Simulation summary

- CrPdFe4 (F-43m): GGA-PBEsol (remark: doubtful: the cells may be in different spin or electronic states, so their differences needn't come from the stated change) net magnetic moment 0.97 μB/atom
- V2ZrS5Te (P3m1): r²SCAN+rVV10 net magnetic moment 0.22 μB/atom
- LuCoPO (P4/nmm): r²SCAN+rVV10 net magnetic moment 0.13 μB/atom
- Fe5Al4Si (P4/mmm), (110)-plane biaxial strain: -1.5%: TM net magnetic moment 0.25 μB/atom
- MnTiF6 (Fm-3m): MGGAC net magnetic moment 0.62 μB/atom
- CrFe4Ni (F-43m): HSEsol net magnetic moment 2.73 μB/atom
- WVS3Te (P3m1): HSE03 net magnetic moment 0.18 μB/atom
- CrGe (P213): r²SCAN net magnetic moment 0.97 μB/atom
- Ca2LaRuO6 (P-1), keeping the Ba2LaRuO6 lattice: B3PW91 net magnetic moment 0.30 μB/atom
- Eu2Fe4AsP3 (Amm2): HSEsol net magnetic moment 1.38 μB/atom
- VRuAgZn (F-43m), on the lattice of VRuRhZn: r²SCAN net magnetic moment 0.39 μB/atom
- PdNi5 (P-6m2): AM05+SOC net magnetic moment 0.59 μB/atom